Calculations on an arsenic dopant on an antimony site in filled skutterudite Fe4CaSb12 (1/24 substitution) with PBEsol yield an electronic DOS in a window of about ±0.4 eV centered on the Fermi energy of 0.708 states/eV per atom, a DOS spin polarization near EF of -43.36 %, a total spin moment per cell of 3.896 μB and a largest atomic spin magnetic moment of 0.586 μB.
Calculations on a neutral indium interstitial in In3Pt2RhLa3 (P31m) (27-atom simulation cell) with r²SCAN+rVV10 (remark: doubtful: a label or description may not fit the structure that was computed) yield an electronic DOS in a window of about ±0.4 eV centered on the Fermi energy of 0.565 states/eV per atom.
With r²SCAN+SOC, we obtain for a gold dopant on a magnesium site in CuAg5Mg2 (Pbam) (1/8 substitution) an electronic DOS in a window of about ±0.4 eV centered on the Fermi energy of 0.269 states/eV per atom.
Calculations on Al substituting for Si in ScHf2Si2 (P4/mbm) (1 in 12) with r2SCAN yield an electronic DOS in a window of about ±0.4 eV centered on the Fermi energy of 0.772 states/eV per atom.
With r2SCAN, we obtain for B2 TiCo (Pm-3m) an electronic DOS in a window of about ±0.4 eV centered on the Fermi energy of 0.634 states/eV per atom, a DOS spin polarization near EF of 64.18 % and a largest atomic spin magnetic moment of 1.397 μB.
Calculations on Ba substituting for La in La2Cu2O5 (P42/m) (1 in 8) with r²SCAN+SOC yield an electronic DOS in a window of about ±0.4 eV centered on the Fermi energy of 0.362 states/eV per atom.
With r2SCAN, we obtain for Hf2Se3 (P-31c) an electronic DOS in a window of about ±0.4 eV centered on the Fermi energy of 0.388 states/eV per atom.
With GAM, we obtain for a neutral titanium-site vacancy in NbTi2Ge2 (P4/mbm) (40-atom simulation cell) an electronic DOS in a window of about ±0.4 eV centered on the Fermi energy of 0.579 states/eV per atom.